Calculated properties

crystal & symmetry & functional & remark & total magnetic moment per atom [μ_B/atom] \\
\hline
CaSeO3 & P213 & PBE & - & 0.00 \\
TlFeCl$_6$ & R-3 & r2SCAN+U & - & 0.00 \\
Sc$_2$MnSi$_2$ & P4/mbm & r2SCAN & - & 0.00 \\
CdScRe$_3$N$_6$ & R3 & PBE & - & 0.00 \\
Cs$_5$Rb$_3$Pt$_4$ & Pm & r2SCAN & - & 0.00 \\
Zr$_2$Ir$_2$Sn & Immm & r2SCAN & - & 0.00 \\
CaEr$_2$Se$_4$ & P2/m & r2SCAN+rVV10 & 4f moments left out & 0.00 \\
PaMg$_2$ & R-3m & r2SCAN & - & 0.31 \\
Rb$_2$Ba$_2$V$_3$F$_{12}$ & P-3 & r2SCAN+rVV10 & - & 0.00 \\
ZnBe$_4$O$_5$ & I-4 & r2SCANh & - & 0.00 \\
Ba$_3$Fe$_2$O$_7$ & Cmcm & HSE06 & - & 0.00 \\
BaSrNiPoO$_6$ & I-4 & r2SCAN+U & - & 0.00 \\
Ta$_9$Ni$_2$Os$_4$C$_5$ & I4/mmm & r2SCAN & - & 0.00 \\
Eu3BiN & Pm-3m & PBE & - & 4.19 \\
CaPbFe2O6 & Fm-3m & r2SCAN+rVV10 & - & 0.76 \\
Ba2SmMoO6 & C2/m & r2SCAN+U & 4f moments left out & 0.00 \\
Cu2FeCrS4 & I-4 & r2SCAN & - & 0.25 \\
Tl$_2$CaTa$_2$O$_7$ & C2/m & r2SCAN+rVV10 & - & 0.00 \\
Ni$_2$InGa$_2$ & P-3m1 & r2SCAN & - & 0.00 \\
RbRuF$_6$ & R-3 & r2SCAN+rVV10 & - & 0.00 \\
Li$_2$NiGaO$_4$ & P-1 & r2SCAN+U & - & 0.00 \\
Cs$_2$MnPdCl$_6$ & Cmcm & r2SCAN+U+rVV10 & - & 0.00 \\
LaCrAs2 & P4/nmm & PBE & - & 0.00 \\
L12 Ti$_3$Al & Pm-3m & PBE & - & 0.00 \\
Sr$_2$NiAl$_2$O$_7$ & P-42$_1$m & r2SCAN & - & 0.00 \\
Na$_{11}$O$_4$N & I4/m & r2SCAN & - & 0.00 \\
BaTi$_3$Bi$_5$ & P6/mmm & r2SCAN & - & 0.00 \\
Li3ReO5 & P-1 & PBE & - & 0.00 \\
Lu$_2$Ni$_3$Si & P6$_3$/mmc & PBE & - & 0.00 \\
CaFe$_2$TeF$_4$ & R-3m & r2SCAN+U & - & 0.00 \\
γ-Fe$_2$SiO$_4$ & - & r2SCAN & - & 1.14 \\
Pt$_2$SeI$_2$ & I-4m2 & optB86b-vdW & - & 0.00 \\